Simulation summary

Compound & Symmetry & Case & Theory & Remark & Substitution energy [eV] \\
\hline
Mo$_3$Al$_2$C & P4$_1$32 & Ni substitutional on Al (NiAl), substituted fraction x = 1/8 & r2SCAN-L & doubtful: it includes the strain energy of another functional's geometry & -0.60 \\
NaCl-type InP & - & Pt substitutional on In (PtIn), substituted fraction x = 1/16 & PET-OMAD-S (machine-learned potential) & - & -0.98 \\
V$_4$Cr$_3$Ir & P4/mmm & Hf substitutional on vanadium ($\mathrm{Hf_{V}}$), substituted fraction x = 1/16 & OFR2 & doubtful: it includes the strain energy of another functional's geometry & 0.86 \\
In$_3$Ga$_2$AlSb$_6$ & Pm & As substitutional on Sb (AsSb) (next to 1 Ga and 3 In), substituted fraction x = 1/12 & LAK & doubtful: it includes the strain energy of another functional's geometry & -0.24 \\